Formula	Case	Theory	Remark	Core-level Pt 4f7/2 binding-energy shift (relative to Pt bonded to 8 C in gaseous Pt(MeCp)Me3, after adding the adsorbate-free surface's work function) [eV]
uncovered (110) face of tungsten	Pt atom (bonded to 4 C, and to 4 W of the surface) of intact adsorbed Pt(MeCp)Me3, surface coverage 0.88 nm⁻²	RPBE ΔSCF on r2SCAN+rVV10 geometries	not checked against measurements; partly dissociated, with a bond stretched by over 18%; at best metastable, as a reacted form is lower; less sure for a transition metal in a compound	-1.14